DFT results

GeGa₂Te₄ [R3̄m, #166]; PET-MAD-S 1.6 (machine-learned potential); lowest optical phonon at the zone centre (negative if imaginary): -36.13 cm⁻¹
SrCdSn₂ [Amm2, #38]; PET-MAD-S 1.6 (machine-learned potential); lowest optical phonon at the zone centre (negative if imaginary): 16.60 cm⁻¹
2H-SiC [P63mc], -1.5% uniaxial strain along [11-20]; GGA-PBEsol; lowest optical phonon at the zone centre (negative if imaginary): 251.5 cm⁻¹; mean electronic relative permittivity: 7.141; long-wavelength refractive index (mean over directions): 2.672 [experiment: unstrained SiC (2H, P63mc): electronic permittivity 6.84 (along c), refractive index 2.6686 (at 500 nm)]
Ga₃AlAs₄ [P4̄m2, #115], +2% biaxial strain parallel to (001); GGA-PBEsol; lowest optical phonon at the zone centre (negative if imaginary): 66.01 cm⁻¹
cubic Rb₂SiF₆, -0.5% uniaxial strain parallel to [001]; GGA-PBE; lowest optical phonon at the zone centre (negative if imaginary): 53.21 cm⁻¹; mean electronic relative permittivity: 1.879; long-wavelength refractive index (mean over directions): 1.371; birefringence (extraordinary less ordinary index): 0.000 [experiment: unstrained Rb2SiF6 (Fm-3m): refractive index 1.3534 (at 589 nm)]
VO2 [P42/mnm], on the lattice of SnO2; PET-OMat-S (machine-learned potential); lowest optical phonon at the zone centre (negative if imaginary): -279.3 cm⁻¹
CuCo₇ [P4/mmm, #123]; SevenNet-l3i5 (machine-learned potential); lowest optical phonon at the zone centre (negative if imaginary): 115.4 cm⁻¹
Cs₂WF₄Cl₂ [P4/mmm, #123]; PET-MAD-S 1.6 (machine-learned potential) (remark: doubtful: it relaxed to a cell whose proportions differ from the given one's by over 8%); lowest optical phonon at the zone centre (negative if imaginary): 36.46 cm⁻¹
MgCdZnS3 [P3m1]; GGA-PBE; lowest optical phonon at the zone centre (negative if imaginary): 29.68 cm⁻¹
WMoS2Se2 [P-6m2], -2% uniaxial strain along [1-100]; PBE+D3(BJ); lowest optical phonon at the zone centre (negative if imaginary): 29.53 cm⁻¹
InTe [P6̄m2, #187], -1.5% biaxial strain parallel to (0001); PBE+D3(BJ); lowest optical phonon at the zone centre (negative if imaginary): 19.47 cm⁻¹
B2NP [P-3m1]; rev-vdW-DF2; lowest optical phonon at the zone centre (negative if imaginary): -650.9 cm⁻¹
Cd2ZrTiO6 [P4/mmm]; MACE-MPA-0 (machine-learned potential); lowest optical phonon at the zone centre (negative if imaginary): -224.5 cm⁻¹
GaAlPSb [R3m, #160]; GGA-PBE; lowest optical phonon at the zone centre (negative if imaginary): 70.31 cm⁻¹
In₃GaN₃As [P3m1, #156], shear strain of +4.5% between the [0001] and [112̄0] directions; GFN1-xTB (tight binding); lowest optical phonon at the zone centre (negative if imaginary): 24.47 cm⁻¹
BiPSeTe₂ [R3m, #160]; PBE+D3(BJ); lowest optical phonon at the zone centre (negative if imaginary): 47.34 cm⁻¹